Calculated properties

rutile SnO₂, Al–Ga defect pair (Al_Sn–Ga_Sn), charge -1, spin 1/2, about Cs symmetry, nucleus: Sn with 6 O at 2.06 to 2.09 Å, 4.75 Å from the atom with the most spin by r2SCAN on HSE06 geometries (remark: the isotropic part lacks core polarization) => ¹¹⁹Sn isotropic hyperfine parameter 22.2 MHz, anisotropic part (A∥ − a)/2 of the ¹¹⁹Sn hyperfine interaction 0.56 MHz